## trigonal Sn3GeS2Se6 (#156), biaxially strained by +0.8% in the (0001) plane
r²SCAN+D3(BJ) results
strain component in the direction normal to (0001): -0.677 %

## 3R-niobium(IV) selenide, biaxially strained by -1% in the (0001) plane
r²SCAN+D3(BJ) results
strain component in the direction normal to (0001): 0.371 %